crystal  space group  system  functional  remark  result
reaction Ru(PhEt)(chd)* → Ru(cyclo[CH2CHCHCHCHCH])(PhEt)* + H* on Ru(10-15) precovered with 5.9 CO per nm²  -  1.69 nm² cell, PhEt: ethylbenzene, chd: 1,3-cyclohexadiene  harmonic transition-state theory on r²SCAN+rVV10//rev-vdW-DF2  the same calculation in rev-vdW-DF2 missed its lab check on clean surfaces' barriers; a bond is so stretched that an adsorbate may be little more than its pieces; an adsorbate's ring lies on the surface, and has nearly left its metal; may be too fast, as any rise to the separated fragments isn't counted  log₁₀ of the forward rate constant kf (s⁻¹) at 200 °C 9.5; log₁₀ of the forward rate constant kf (s⁻¹) at 300 °C 10.0; log₁₀ of the forward rate constant kf (s⁻¹) at 400 °C 10.4
gaseous Al(OAc)  -  name: (acetato)aluminium  G0W0@ωB97X-D3(BJ)//ωB97X-D3(BJ)  not checked against measurements  binding energy of occupied level 2, counted from the highest, with levels of like energy grouped 11.9 eV; binding energy of occupied level 3, counted from the highest, with levels of like energy grouped 13.5 eV; binding energy of occupied level 4, counted from the highest, with levels of like energy grouped 14.5 eV; binding energy of occupied level 5, counted from the highest, with levels of like energy grouped 15.0 eV; binding energy of occupied level 6, counted from the highest, with levels of like energy grouped 16.7 eV; binding energy of occupied level 7, counted from the highest, with levels of like energy grouped 17.0 eV
monoclinic indium gallium zinc oxide (InGaZnO₄)  P2/m, No. 10  Sn-Zn pair (SnGa–ZnGa), Ga and Zn ordered in rows, charge +1, spin 1/2, about C1 symmetry, nucleus: In with 6 O at 2.15 to 2.23 Å, 4.64 Å from the atom with the most spin  DD-PBE0 on HSE06 geometries  the isotropic part lacks core polarization  isotropic hyperfine coupling constant a_iso for ¹¹⁵In -17.0 MHz; b(¹¹⁵In) (A∥ = a + 2b) 0.44 MHz
amorphous SiO₂ with 4.1 × 10¹⁴ F atoms/cm²  -  etch step (*O)3SiF + FNO(g) → (*O)2SiF2 + *ONO (FNO breaking the Si-O back bond), central Si with r(Si–F) = 1.56 Å and r(Si–O) = 1.61, 1.62, 1.64 Å before reaction, scissile bond 1.64 Å, A_cell = 1.45 nm²  transition-state theory on rev-vdW-DF2//r²SCAN+rVV10  r2SCAN+rVV10 missed its lab check on barriers; a lower path may exist; one patch of a glass that a learned potential made; one site of one small amorphous model; the surface is metastable, as it has a lower form  log10 reaction rate (s⁻¹ per free site, from gas, 1 Torr, 25 °C) -5.4; log10 reaction rate (s⁻¹ per free site, from gas, 1 Torr, 250 °C) -2.5; log10 reaction rate (s⁻¹ per free site, from gas, 1 Torr, 600 °C) -0.8; log₁₀[k(25 °C)/s⁻¹] for reaction from the adsorbed complex 1.5; log₁₀[k(250 °C)/s⁻¹] for reaction from the adsorbed complex 6.1; log₁₀[k(600 °C)/s⁻¹] for reaction from the adsorbed complex 8.6
reaction MoH(NH3)Cp2* → Mo(NH3)Cp2* + H* on Mo/N-terminated β-Mo2N(001)  -  -  rev-vdW-DF2  this method puts whole depositions too far uphill; an adsorbate's ring lies on the surface, and has nearly left its metal  ΔEr (each adsorbed species calculated separately) -0.02 eV
amorphous InGaZnO_x (In/Ga/Zn molar ratio 2/3/1)  -  O atom (bonded to 1 In and 2 Ga; 3.19 Å from the defect) at an O vacancy (charge 0; the missing O was bonded to 1 In and 2 Ga; nearest metals Ga at 1.5 Å, In at 1.9 Å, Ga at 2.4 Å, Ga at 3.3 Å and Ga at 3.7 Å)  DFT-r2SCAN  such values missed their lab check; a learned potential made the glass  nuclear quadrupole coupling constant C_Q of ¹⁷O 4.05 MHz; η (EFG) 0.19
initially clean m-ZrO₂(001) with 0.9 HCl/nm² adsorbed (rearranged structure)  -  1.07 nm² slab cell  r²SCAN+rVV10  from a provisional projection  bond-averaged H-O ICOHP for added H atoms with O coordination number 1 -9.31 eV; mean H-O bond order (ICOBI) for added H bonded to 1 O 0.79
gallium zinc oxide (amorphous, 5 Ga per 1 Zn)  -  Ga atom (neighbours O at 1.85, 1.89, 1.91 and 1.93 Å; nearest metal Ga at 3.05 Å; 3.97 Å from the defect) at an O vacancy (charge +2; the missing O was bonded to 3 Ga; nearest metals Ga at 1.9 Å, Ga at 2.8 Å, Ga at 2.9 Å, Ga at 3.1 Å and Ga at 3.6 Å)  LAK on r²SCAN geometries  such values missed their lab check; a learned potential made the glass; includes a lasting rearrangement of the glass  ⁷¹Ga QCC (C_Q) -10.1 MHz; η (EFG) 0.79
w-aluminium nitride  -  Zn-for-Al substitution (ZnAl), charge +1, spin 1, about Cs symmetry, nucleus: N with 3 Al at 1.91 Å and 1 Zn at 2.15 Å, with the most spin, mean of 2 alike  DFT-HSE06  -  nitrogen-14 hyperfine interaction tensor eigenvalue closest to zero -5.34 MHz; intermediate-magnitude principal value of the ¹⁴N hyperfine tensor -6.48 MHz; ¹⁴N HFC tensor principal value of greatest magnitude 33.9 MHz; part of the ¹⁴N hyperfine constant a_iso due to core-electron spin polarization -13.8 MHz
polar Pca2₁ phase of ZrO₂ with 12.5 cat.% Y and 6.25 cat.% W  -  fully relaxed, one Zr₂₆Y₄W₂O₆₄ SQS, lowest unconstrained polarization switching pathway found for 32 f.u.  r²SCAN+rVV10  -  transition-state cell volume normalised by the number of cation sites 34.85 Å3; calculated band gap (at the transition state) 2.97 eV
clean Ge(001) 2×1  -  reaction SiH2Cl2(g) → SiHCl2* + H* (dissociative adsorption; SiHCl2 goes to the B atom and H to the Ge atom) at the two atoms of one dimer (bare Ge and bare B), in-plane supercell area 2.56 nm²  rev-vdW-DF2//r²SCAN+rVV10  r2SCAN+rVV10 missed its lab check on barriers; a higher saddle may lie on the way; one fragment hasn't reached its own site; the saddle covers only a later part of the step  Ea (relative to the path's starting point) 0.36 eV; transition-state energy relative to the separated reactants -0.36 eV
hexagonal vanadium(III) nitride (VN)  P-6m2, No. 187  vacancy-assisted Al migration, Al substituting for N together with an N vacancy as the initial state, whose lowest-energy solute-vacancy complex places Al on an V site  RPBE on r²SCAN geometries  the same calculation in r2SCAN missed its lab check; a structure wasn't relaxed in its final electronic state; an upper bound  Q at fixed vacancy concentration 2.13 eV